{"formula": "a shorted capacitor of wurtzite ZnO (0001) between W-ended WN(0001) electrodes", "case": "8 cation planes thick, NiAs-type WN strained to fit the film, single domain, planes counted from the interface that the polarization points away from", "xc": "r2SCAN+rVV10", "remark": "not checked against measurements; an interface reacted", "cation–anion polar displacement along the film normal in cation plane 7 [Å]": 0.53, "cation–anion polar displacement along the film normal in cation plane 8 [Å]": 0.44}
{"formula": "t-PbZr₀.₅Ti₀.₅O₃(001) (space group P4mm) between VN(001) electrodes in short circuit", "case": "17 cation planes thick, ending in (Zr,Ti)O2, ordered alloy, rock-salt VN strained to fit the film, abrupt single-domain model, planes counted from the interface that the polarization points away from", "xc": "r2SCAN+rVV10", "remark": "not checked against measurements", "cation–anion polar displacement along the film normal in cation plane 7 [Å]": 0.33, "cation–anion polar displacement along the film normal in cation plane 8 [Å]": 0.45, "cation–anion polar displacement along the film normal in cation plane 9 [Å]": 0.33, "cation–anion polar displacement along the film normal in cation plane 10 [Å]": 0.45, "cation–anion polar displacement along the film normal in cation plane 11 [Å]": 0.33, "cation–anion polar displacement along the film normal in cation plane 12 [Å]": 0.45}
{"formula": "short-circuited Pt(001)/BaTiO₃(001)/Pt(001) capacitor with a tetragonal P4mm film", "case": "17 cation planes thick, ending in BaO, fcc Pt strained to fit the film, abrupt single-domain model, with Ca in place of all the outermost cations at its top interface, polarized away from the top interface, reached by spontaneous reversal from the opposite polarity, planes counted from the interface that the polarization points away from", "xc": "r2SCAN+rVV10", "remark": "not checked against measurements", "cation–anion polar displacement along the film normal in cation plane 7 [Å]": 0.14, "cation–anion polar displacement along the film normal in cation plane 8 [Å]": 0.15, "cation–anion polar displacement along the film normal in cation plane 9 [Å]": 0.14, "cation–anion polar displacement along the film normal in cation plane 10 [Å]": 0.15, "cation–anion polar displacement along the film normal in cation plane 11 [Å]": 0.14, "cation–anion polar displacement along the film normal in cation plane 12 [Å]": 0.15}
{"formula": "short-circuited Au(001)/PbZr₀.₅Ti₀.₅O₃(001)/Au(001) capacitor with a tetragonal P4mm film", "case": "16 cation planes thick, ending in (Zr,Ti)O2 below and PbO above, ordered alloy, fcc Au strained to fit the film, abrupt single-domain model, polarized away from the top interface, planes counted from the interface that the polarization points away from", "xc": "r2SCAN+rVV10", "remark": "not checked against measurements", "cation–anion polar displacement along the film normal in cation plane 7 [Å]": 0.38, "cation–anion polar displacement along the film normal in cation plane 8 [Å]": 0.29, "cation–anion polar displacement along the film normal in cation plane 9 [Å]": 0.38, "cation–anion polar displacement along the film normal in cation plane 10 [Å]": 0.29, "cation–anion polar displacement along the film normal in cation plane 11 [Å]": 0.38, "cation–anion polar displacement along the film normal in cation plane 12 [Å]": 0.29}
{"formula": "wurtzite Zn₀.₆₇Mg₀.₃₃O(0001) thin-film capacitor with its top and bottom Rh(111) electrodes shorted together", "case": "8-cation-layer monodomain film, minority cations ordered in zigzag chains, sharp interfaces, fcc Rh electrodes strained to the film lattice, layer index increasing in the direction of the polarization", "xc": "r2SCAN+rVV10", "remark": "not checked against measurements", "cation–anion polar displacement along the film normal in cation plane 7 [Å]": 0.62, "cation–anion polar displacement along the film normal in cation plane 8 [Å]": 0.68}
{"formula": "a shorted capacitor of wurtzite Al0.86B0.14N (0001) between Rh(111) electrodes", "case": "8 cation planes thick, ordered alloy with zigzag chains of the rarer cation, fcc Rh strained to fit the film, abrupt single-domain model, planes counted from the interface that the polarization points away from", "xc": "r2SCAN+rVV10", "remark": "not checked against measurements", "cation–anion polar displacement along the film normal in cation plane 7 [Å]": 0.54, "cation–anion polar displacement along the film normal in cation plane 8 [Å]": 0.58}
{"formula": "w-GaN(0001) capacitor with SrO-terminated SrNbO₃(001) electrodes under short-circuit boundary conditions", "case": "8 cation planes thick, cubic perovskite SrNbO3 strained to fit the film, abrupt single-domain model, planes counted from the interface that the polarization points away from", "xc": "r2SCAN+rVV10", "remark": "not checked against measurements; an electrode reconstructed", "cation–anion polar displacement along the film normal in cation plane 7 [Å]": 0.60, "cation–anion polar displacement along the film normal in cation plane 8 [Å]": 0.58}